{"formula": "bare W(110) versus amorphous Si3N4 with surface densities of 4.3 nm⁻² NH2 and 4.3 nm⁻² NH", "case": "initial uptake of Mo(CO)6 after the inhibitor 1,3-dimethylimidazol-2-ylidene (100 Pa; a full layer wherever it stays), gas-phase precursor at a pressure of 10 Pa", "xc": "transition-state theory on rev-vdW-DF2//r²SCAN+rVV10 (no better than guessing on published processes)", "remark": "this method missed its lab check on sticking probabilities; first steps on ideal surfaces, not a film's selectivity; one patch of a glass that a learned potential made; the slab has a lower form; this approach missed its lab check on selectivity; uptake on W(110) is rough", "log10 of the uptake rate on W(110) over that on Si3N4 (150 °C)": 11.8, "log10 of the uptake rate on W(110) over that on Si3N4 (250 °C)": 9.5, "log10 of the uptake rate on W(110) over that on Si3N4 (350 °C)": 8.0}